DFT results

Calculations on BaThN2 (space group P63/mmc) with r²SCAN yield a hole mass (in the ab plane) of 0.79 m_e and a hole mass (along c) of 0.72 m_e.